Computed values

formula & space group & case & method & remark & result \\
\hline
F$_{8}$NiY$_{2}$ & C2/m, monoclinic & (001) facet, 8.6 Å film & r2SCAN+rVV10 & - & calculated bandgap 3.31 eV \\
As$_{3}$Ga$_{5}$InN$_{3}$ & P3m1, trigonal & Si replacing N (site 1 of 3), 1 in 12 & HSE & - & calculated energy gap between occupied and unoccupied states 0.000 eV \\
AgI$_{2}$Rb & I$\bar{4}$m2, tetragonal & (100) facet, 6.7 Å film & r²SCAN & doubtful: the cell's symmetry or starting geometry may have kept it from a lower structure & surface energy 0.26 J/m2 \\
CoHfSi$_{2}$Zr & C2/m, monoclinic & neutral C interstitial, 30-atom cell, from the pure elements & GGA-PBEsol & - & formation energy E$_{f}$ 0.79 eV \\
CdHgMgS$_{4}$Zn & Cm, monoclinic & - & MS-B86bl & - & harmonic average of the effective mass of holes over crystal directions 0.364 m0; mixing energy relative to Hg$_{2}$ZnCdS$_{4}$ and Mg$_{2}$ZnCdS$_{4}$ in the Cm structure -3.782 meV atom⁻¹ \\
Co$_{2}$NiTa & R$\bar{3}$m, rhombohedral & (0001) facet, 6.2 Å film & HSE & - & calculated bandgap 0.00 eV \\
Ni$_{2}$PdSi$_{4}$ & R$\bar{3}$m, rhombohedral & - & r²SCAN & - & ΔH$_{f}$ -0.42 eV atom⁻¹ \\
AlCNb$_{2}$ MAX phase & P6$_{3}$/mmc, hexagonal & Pb replacing Nb, 1 in 16 & N12 & - & average DOS within approximately ±0.4 eV of the Fermi level 0.403 states/eV per atom \\
C$_{3}$GaTi$_{4}$ & P6$_{3}$/mmc, hexagonal & Nb replacing Ti (3-fold site), 3.12% Nb & HSE03 & - & average DOS within approximately ±0.4 eV of the Fermi level 0.210 states/eV per atom \\
γ2-Al$_{8}$Mn$_{5}$ & R3m, rhombohedral & Zn replacing Mn (next to 6 Al and 6 Mn), 1 in 10 & GGA-PBEsol & doubtful & average DOS within approximately ±0.4 eV of the Fermi level 0.597 states/eV per atom; electron spin polarization in an energy window around E$_{F}$ -15.48 %; net spin magnetic moment per cell 5.309 Bohr magnetons; maximum local spin moment 1.452 Bohr magnetons \\
Ca$_{3}$N$_{8}$Ta$_{3}$Zr & R$\bar{3}$m, rhombohedral & neutral Ta-site vacancy, 30-atom cell & SOGGA & - & average DOS within approximately ±0.4 eV of the Fermi level 0.318 states/eV per atom \\
Ir$_{3}$V & Pm$\bar{3}$m, cubic & W replacing Ir, 1 in 24 & PBEsol+DMFT & - & largest local d moment surviving at long times in the paramagnet 0.153 Bohr magnetons; largest instantaneous d-electron local moment 1.819 Bohr magnetons \\
NbCuAl2 & P4/mmm & Co substituting for Cu, 1 in 8 & optB88-vdW & - & average DOS within approximately ±0.4 eV of the Fermi level 0.374 states/eV per atom; electron spin polarization in an energy window around E$_{F}$ -14.32 %; net spin magnetic moment per cell 1.339 Bohr magnetons; maximum local spin moment 1.008 Bohr magnetons \\
CoAg2Cu & R3m & - & HSE & - & magnetization M 0.49 Bohr magnetons per atom \\
CaCu2O3 & Pmmn & Sc substituting for Cu, 12.5% Sc & r²SCAN & - & average DOS within approximately ±0.4 eV of the Fermi level 0.289 states/eV per atom \\
LaRh & P2$_{1}$/m, monoclinic & - & PBEsol+DMFT & - & largest local d moment surviving at long times in the paramagnet 0.017 Bohr magnetons; largest instantaneous d-electron local moment 1.170 Bohr magnetons; quasiparticle mass renormalisation 1.052 \\
hcp Ag & P63/mmc & Li substituting for Ag, 4.17% Li & GGA-PBEsol & doubtful & average DOS within approximately ±0.4 eV of the Fermi level 0.241 states/eV per atom \\
CoIr$_{8}$Rh$_{2}$ & C2/m, monoclinic & (100) facet, 13.2 Å film & r²SCAN & - & magnetization M 0.28 Bohr magnetons per atom \\
W3MoS2Te6 & Pmm2 & neutral S-on-W antisite (site 2 of 3), 48-atom cell & DSH & - & calculated largest E$_{g}$ near the Fermi energy 0.520 eV; calculated energy gap between occupied and unoccupied states 0.520 eV \\
Al$_{6}$IrSi$_{2}$ & P31m, trigonal & neutral Ir-on-Al antisite (4-fold site), 27-atom cell & rev-vdW-DF2 & - & average DOS within approximately ±0.4 eV of the Fermi level 0.306 states/eV per atom \\
Cu$_{3}$Mg$_{2}$P & P6$_{3}$/mmc, hexagonal & C replacing P, 1 in 6 & r²SCAN & - & substitution energy E$_{sub}$ 3.51 eV \\
In$_{4}$O$_{8}$Sn & C2/m, monoclinic & neutral O-site vacancy (next to 4 In), 26-atom cell, from the pure elements & optB88-vdW & - & formation energy E$_{f}$ 3.83 eV \\
CaCu$_{2}$GeSe$_{4}$ & I$\bar{4}$2m, tetragonal & (100) facet, 6.1 Å film & HSE & - & calculated bandgap 1.91 eV \\
Al$_{3}$InP$_{2}$Sb$_{2}$ & P3m1, trigonal & (11$\bar{2}$0) facet, 10.4 Å film & HISS+SOC & - & E$_{vac}$ − E$_{VBM}$ 5.46 eV \\